r²SCAN+rVV10 predicts that ordered Sr0.5Ca0.5S in R-3m, No. 166 has a CBM effective mass of 0.42 mₑ.
r²SCAN+U predicts that 12R-Cs2F6FeNa has a Curie-Weiss temperature θCW of -1.3 K.